First-principles data

Compound  System  Theory  Remark  Result
amorphous In-Ga-Zn-O (In:Ga:Zn = 5:1:6)  O atom (bonded to 3 In; 2.62 Å from the defect) at interstitial H (charge -1; as H on metal; nearest metals Zn at 1.6 Å, In at 2.6 Å, Zn at 2.7 Å, Ga at 3.1 Å and Zn at 3.1 Å)  r2SCAN  such values missed their lab check; a learned potential made the glass; usually not the lowest form at this charge; includes a lasting rearrangement of the glass  quadrupole coupling C_Q of ¹⁷O 5.10 MHz; field-gradient asymmetry η 0.27
amorphous In-Zn-O with In:Zn = 1:2  O atom (bonded to 1 In and 3 Zn; 3.53 Å from the defect) (the higher in coupling of 2 such) at an O vacancy holding one H (charge +1; as H on metal; the missing O was bonded to 4 Zn; nearest metals Zn at 1.9 Å, Zn at 1.9 Å, Zn at 2.4 Å, Zn at 3.1 Å and Zn at 3.2 Å)  r2SCAN  such values missed their lab check; a learned potential made the glass  quadrupole coupling C_Q of ¹⁷O 2.81 MHz; field-gradient asymmetry η 0.53
amorphous-phase In2O3  O atom (bonded to 4 In at 2.06 to 2.44 Å), defect-free, melt-quenched sample 6  LAK on r²SCAN geometries  such values missed their lab check; a learned potential made the glass  quadrupole coupling C_Q of ¹⁷O -2.18 MHz
amorphous In-Ga-O with In:Ga = 1:1  O atom (bonded to 3 In and 1 Ga; to 2 In and 1 Ga without the defect; 2.74 Å from the defect) at interstitial H (charge -1; as H on metal; nearest metals In at 1.8 Å, In at 2.0 Å, Ga at 3.1 Å, Ga at 3.5 Å and Ga at 3.7 Å)  HSE06 on r²SCAN geometries  such values missed their lab check; a learned potential made the glass; usually not the lowest form at this charge  quadrupole coupling C_Q of ¹⁷O 2.61 MHz